DFT results

Task: estimate the WC result for monoclinic ordered Ta$_{0.5}$Nb$_{1.5}$AsN (Cm, #8) (P = 4.5 GPa).
Answer: calculated band gap 0.00 eV

Task: estimate the HSE06+D3(BJ) result for monoclinic ordered AgAsSe$_{0.5}$S$_{0.5}$ (Pc, #7).
Answer: calculated band gap 0.00 eV